{"compound": "Br loss from MoO2Br2* to give MoO2Br* and Br* on the Si-terminated (112) facet of tetragonal-phase MoSi2 already covered by 6.5 Br adatoms per nm²", "system": "lateral cell area: 1.24 nm²", "method": "optB88-vdW//rev-vdW-DF2", "remark": "the same calculation in rev-vdW-DF2 missed its lab check on clean surfaces' barriers; the surface itself rearranges; it may split as it lands; the layer has a lower arrangement that the search missed; no saddle, and the path may rise further", "proposed-path barrier height above the adsorbed initial state [eV]": 0.83}
{"compound": "1T-hafnium(IV) sulfide", "space_group": "P-3m1", "system": "Au-on-Hf substitution (Au(Hf))", "method": "r2SCAN+rVV10", "remark": "the spin is unsure; a lower state may be missing", "number of unpaired electrons in the -3 charge state": 0.0}
{"compound": "zinc-blende indium monophosphide", "space_group": "F-43m", "system": "Tc-on-In substitution (Tc(In)), net charge 0 e", "method": "r²SCAN", "q_Bader(P) averaged over 4 atoms 2.3 Å from the defect center [e]": -0.68, "q_Bader(In) averaged over 11 atoms 4.1 Å from the defect center [e]": 0.80, "q_Bader(P) averaged over 4 atoms 4.9 Å from the defect center [e]": -0.82}
{"compound": "indium gallium oxide (amorphous, 2 In per 1 Ga)", "system": "O atom (bonded to 2 In and 1 Ga; 2.47 Å from the defect) at an O vacancy with one H 4.4 Å away (charge +1; as H on metal; the missing O was bonded to 1 In and 2 Ga; the metals nearest to the vacant site are Ga at 2.1 Å, Ga at 2.5 Å, In at 2.7 Å, In at 3.1 Å and Ga at 3.2 Å)", "method": "r²SCAN", "remark": "such values missed their lab check; a learned potential made the glass", "¹⁷O quadrupolar coupling constant C_Q [MHz]": 4.66, "EFG tensor asymmetry": 0.44}
{"compound": "wurtzite gallium mononitride", "space_group": "P63mc", "system": "defect pair of a S-on-N substitution and a Cd-on-Ga substitution (S(N)–Cd(Ga)), charge +1, spin 1/2, about C1 symmetry, nucleus: Cd with 3 N at 2.10 to 2.21 Å and 1 S at 2.40 Å, part of the defect, 2.21 Å from the atom with the most spin", "method": "HSE06", "local spin population from Voronoi analysis [electrons]": 0.037, "PAW-sphere s spin population of the atom [electrons]": -0.016, "local p-channel spin population (PAW-sphere projection) [electrons]": 0.026, "atomic d spin population ρ_d (PAW sphere) [electrons]": 0.038, "f component of the site's PAW-sphere spin magnetisation [electrons]": 0.002}
{"compound": "Al-for-Si substitution in the near-interface region of SiO2 on polar-oriented 4H-SiC", "system": "interface 2: SiO2 on C-face 4H-SiC(000-1), depth in SiC: 1.4 Å, nearest neighbors of site: 4 C", "method": "TASK", "remark": "one site in one model; includes a wider rearrangement of the stack; the same calculation in HSE06 missed its lab check", "effective correlation energy U_eff at charge state 0 [eV]": 2.06}
{"compound": "β-Si3N4(0001) with respective NH2 and NH surface densities of 6.0 and 6.0 nm⁻²", "system": "reaction N-InMe2* + N2H4 → N-InMe(NHNH2)* + CH4 (co-reactant's ligand exchange; following N-H* + InMe3 → N-InMe2* + CH4; the grafted In is bonded to one N and two NH2 of the surface), lateral cell size 1.50 nm²", "method": "transition-state theory on r2SCAN+rVV10", "remark": "this method missed its lab check on barriers; other bonds change too", "log10(k/s⁻¹) from the adsorbed state at 100 °C": -6.0, "log10(k/s⁻¹) from the adsorbed state at 200 °C": -2.3, "log10(k/s⁻¹) from the adsorbed state at 300 °C": 0.1, "log10(k/s⁻¹) from the adsorbed state at 400 °C": 1.9}
{"compound": "amorphous oxide with a metal composition of In:Ga:Zn = 1:1:2", "system": "O atom (bonded to 1 Ga and 2 Zn at 1.82 to 1.89 Å) (the lower in coupling of 2 such), melt-quench model no. 7, without defects", "method": "HSE06 on r2SCAN geometries", "remark": "such values missed their lab check; a learned potential made the glass", "¹⁷O quadrupolar coupling constant C_Q [MHz]": 4.02}
{"compound": "diamond-cubic Ge", "space_group": "Fd-3m", "system": "interstitial Ti, at the measured lattice, charge +2, spin 1, about C3v symmetry, nucleus: Ge with 4 Ge at 2.44 to 2.45 Å, 6.19 Å from the atom with the most spin, mean of 6 alike", "method": "PBEsol on HSE06 geometries", "remark": "the isotropic part lacks core polarization", "⁷³Ge Fermi contact hyperfine interaction [MHz]": -2.63, "uniaxial part (A∥ − A_iso)/2 of the Ge-73 hyperfine tensor [MHz]": -0.10}
{"compound": "reaction Ru(cymene)(tmm)* → Ru(CH2C(CH)CH2)(cymene)* + H* on Ru(0001) precovered with 7.5 CO per nm²", "system": "1.59 nm² cell, cymene: p-cymene, tmm: trimethylenemethane", "method": "r2SCAN+rVV10//rev-vdW-DF2", "remark": "the same calculation in rev-vdW-DF2 missed its lab check on clean surfaces' barriers; a lower path may have been missed; any barrier to entering the layer is left out", "E_TS − E(gas-phase reactant) [eV]": -1.92}
{"compound": "CH3N_ads → CH2N_ads + H_ads on aluminum-terminated Ni2Al3(10-11)", "method": "optB88-vdW//rev-vdW-DF2", "remark": "not checked against measurements", "ΔE_rxn (species adsorbed separately) [eV]": -0.02}
{"compound": "gold interstitial in amorphous Al2O3", "system": "q = +1, mean over supercells", "method": "r²SCAN", "remark": "a learned potential made the glass", "Bader charge of Au at the migration saddle point [e]": 0.24, "net spin moment at the migration saddle point [Bohr magnetons]": 0.0, "distance from Au to its nearest atom at the transition state of migration [angstrom]": 2.05, "transition-state strain energy of the glass matrix for migration [eV]": 2.75}
{"compound": "SiO2(101) (α-cristobalite, 4.9 single silanols/nm²)", "system": "band of the bend of OH bonded to Si (mixed with the Si-O stretch of OH bonded to Si; one mode per cell) at the reacting site before the step O-Hf(OMe)3* + H2S → O-Hf(OMe)2(SH)* + MeOH (earlier: Hf(OMe)4 monomer binds at O-H and loses OMe as MeOH), A_cell = 1.6 nm²", "method": "PBEsol", "remark": "not checked against measurements", "per-cell infrared absorption intensity for light polarized normal to the surface [km/mol]": 2.6}
{"compound": "palladium (Pd)", "space_group": "Fm-3m", "system": "I interstitial defect (I(i)), competing low-energy geometry, I–Pd coordination number 7, d(I–nearest ideal Pd site) = 1.79 Å", "method": "r²SCAN", "remark": "run without spin, though r2SCAN would give the crystal moments", "Bader charge on I [e]": 0.67, "I Bader volume [Å³]": 15.8}
{"compound": "(110) face of zinc-blende ZnS covered with one H2S per outermost zinc atom, with one in three molecules dissociated into SH and H", "system": "band of the free S-H stretch of weakly hydrogen-bonded SH2 bonded to Zn (one mode per cell) at the reacting site after the step S-H* + HfCl4 → S-HfCl3* + HCl, A_cell = 1.2 nm²", "method": "rev-vdW-DF2", "remark": "the product may have lower forms", "mean bond length ⟨r⟩ of the stretching bonds [angstrom]": 1.359}
{"compound": "dissociation of adsorbed Al(CH3)3 to adsorbed Al(CH3)2 and CH3 on the Mo(110) surface with N(CH3)2 preadsorbed at a coverage of 4.5 nm⁻²", "system": "lateral cell area: 1.12 nm²", "method": "optB88-vdW//rev-vdW-DF2", "remark": "the same calculation in rev-vdW-DF2 missed its lab check on clean surfaces' barriers; the layer rearranges into a higher form than its reference, and a lower one may exist; the barrier may be far too high, as the top wasn't joined to the reactant; no saddle, as the path falls straight to the products", "proposed-path barrier height above the adsorbed initial state [eV]": 1.56, "E_max(proposed path) − E(gas-phase reactant) [eV]": 0.95}
{"compound": "aluminium nitride (AlN)", "space_group": "P63mc", "system": "substitutional Cr on the Al site at a mixed-type threading dislocation with b = a + c, Burgers vector b = 1/3⟨11-23⟩, ξ ∥ [0001], glide plane (1-100), most stable core structure found, defect spacing of 10.0 Å along the dislocation line", "method": "HSE06 on r2SCAN geometries", "remark": "the same calculation in r2SCAN missed its lab check in Si; may not be converged with the cell's size", "E_b to the dislocation (q = 0, E_b > 0 attractive) [eV]": 1.68, "E_b to the dislocation (q = +1, E_b > 0 attractive) [eV]": 0.97, "E_b to the dislocation (q = -1, E_b > 0 attractive) [eV]": 1.99}
{"compound": "clean W(110) surface after addition of 7.1 F/nm²", "system": "recoil ejection of WF2 from the surface, WF2 kicked as a unit along the outward surface normal, shared ligands included, bound by 10 W-W and 3 F-W bonds, W 1.55 Å below the topmost atom, 0.85 nm² supercell, T = 0 K, one 12.25 eV recoil trajectory", "method": "r2SCAN molecular dynamics", "ΔE_pot(t = 184.49 fs) [eV]": 9.44, "ΔE_pot(t = 236.79 fs) [eV]": 9.83, "ΔE_pot(t = 302.17 fs) [eV]": 9.74}
{"compound": "ZnTe (F-43m) with a substitutional copper concentration of 1.1×10²¹ cm⁻³ (6.25% of the zinc sublattice)", "system": "without spin-orbit coupling, r2SCAN+rVV10 cell size and shape kept as before doping, periodically spaced neutral dopants", "method": "LAK on r2SCAN geometries", "remark": "not checked against measurements", "E_VBM − E_F (pristine host, rigid bands, equal hole concentration) [eV]": 0.252, "density of states at the Fermi energy for a rigid-band model of the pristine host with equal hole density [per eV per cm³]": 7e+21}
{"compound": "4H-SiC", "space_group": "P63mc", "system": "B on C's site next to S on C's site, 4H polytype, charge 0, spin 1/2, on the hexagonal site of C and the quasi-cubic site of C, about C1 symmetry, nucleus: B with 4 Si at 1.87 to 1.92 Å, part of the defect, 4.82 Å from the atom with the most spin", "method": "HSE06", "remark": "probably depends on the cell's size; in a test radical the isotropic part was over 25% off the all-electron value", "¹¹B isotropic HFCC [MHz]": 0.05, "axial part b of the boron-11 hyperfine tensor (where A∥ = a + 2b) [MHz]": 0.09}
{"compound": "amorphous In-Ga-Zn oxide (In:Ga:Zn = 1:3:2)", "system": "metal atom (of those within 4 Å) whose 1s level changes most at an O vacancy (charge +2)", "method": "r²SCAN", "remark": "such values missed their lab check; a learned potential made the glass; some sites include a lasting rearrangement of the glass", "mean abs(C_Q) of ⁶⁷Zn for 13 sites with Zn as that atom [MHz]": 36.9, "smallest absolute ⁶⁷Zn quadrupole coupling constant C_Q among 13 sites occupied by Zn [MHz]": 8.3, "highest absolute value of C_Q(⁶⁷Zn) across 13 Zn-occupied sites [MHz]": 56.8, "spread (1 s.d.) in the absolute value of the nuclear quadrupole coupling constant C_Q of ⁶⁷Zn among 13 sites where the atom is zinc [MHz]": 15.8, "⟨abs(C_Q)⟩ of ⁶⁷Zn over 4 sites bonded to 3 O [MHz]": 51.3, "⟨abs(C_Q)⟩ of ⁶⁷Zn over 7 sites bonded to 4 O [MHz]": 28.8}
{"compound": "diamond cubic elemental silicon", "space_group": "Fd-3m", "system": "defect pair of Sn on a lattice site and Pt on a lattice site (Sn(Si)–Pt(Si)), most stable configuration of each charge state", "method": "HSE06", "formation energy relative to the unstrained crystal at -1.5% hydrostatic volume strain, charge -1, Fermi energy at the valence band edge [meV]": 90, "formation energy relative to the unstrained crystal at +1.5% hydrostatic volume strain, charge -1, Fermi energy at the valence band edge [meV]": -89, "ΔE_f at +2% biaxial strain in the (001) plane, lowest-energy defect orientation, q = -1, E_F = E_VBM [meV]": -507, "formation energy at -1% strain under [110] uniaxial stress relative to the unstrained crystal, charge state -1, energetically most favourable orientation, Fermi level at the valence band maximum [meV]": -106, "formation energy at +1% strain under [110] uniaxial stress relative to the unstrained crystal, charge state -1, energetically most favourable orientation, Fermi level at the valence band maximum [meV]": -173}
{"compound": "anosovite-type tritantalum pentanitride", "system": "Li-on-Ta substitution (Li(Ta)), at the 4c position, 6 × N at ⟨d⟩ = 2.08 Å", "method": "r2SCAN with HSE06 band edges", "remark": "a charge may not be stable", "charge-state transition level (2+/+) referenced to the VBM [eV]": 1.06, "charge-state transition level (2+/+) under the CBM [eV]": 1.21, "charge-state transition level (+/4-) referenced to the VBM [eV]": 1.29, "charge-state transition level (+/4-) under the CBM [eV]": 0.98}
{"compound": "Zn interstitial in amorphous SiBCN with an H content of 8%", "system": "averaged over the lowest-energy site in each cell", "method": "DD-PBE0 on r2SCAN geometries", "remark": "not checked against measurements; the glass is a bond-switching model; the guest binds to a flaw of the glass in some cells; charge or spin leaves the guest in some cells; a charge between them is left out, as it didn't stay on the guest", "charge-state transition level (2+/0) referenced to the VBM [eV]": 1.22}